Simulation summary

1. MnNaRbCl6 (P312): r2SCAN+U+rVV10 electrons per atom (filled shells, Rb 4p) 6.0, band centre from the valence band top (filled shells, Rb 4p) -8.51 eV, electrons per atom (filled shells, Mn 3d) 5.0, band centre from the valence band top (filled shells, Mn 3d) -3.74 eV, electrons per atom (filled shells, Cl 3p) 5.5, band centre from the valence band top (filled shells, Cl 3p) -1.30 eV